According to r2SCAN, La2Mg6Zn3 [P-62m] has a nearest neighbours (Mg–Zn) of 2.64 Å and a nearest neighbours (La–Zn) of 3.38 Å.
According to r2SCAN, KTP-type AgTiO5P has a nearest neighbours (P–O) of 1.53 Å, a nearest neighbours (Ti–O) of 1.74 Å and a nearest neighbours (Ag–O) of 2.30 Å.
According to r2SCAN, Au2Mg8Ge [Immm] has a nearest neighbours (Mg–Au) of 2.80 Å, a nearest neighbours (Mg–Ge) of 2.81 Å and a nearest neighbours (Mg–Mg) of 2.87 Å.
According to r2SCAN+rVV10, C14H32MgN10O16 [P-1] has a nearest neighbours (O–H) of 0.97 Å, a nearest neighbours (N–H) of 1.01 Å, a nearest neighbours (C–H) of 1.09 Å, a nearest neighbours (C–O) of 1.23 Å, a nearest neighbours (O–N) of 1.27 Å and a nearest neighbours (C–N) of 1.32 Å.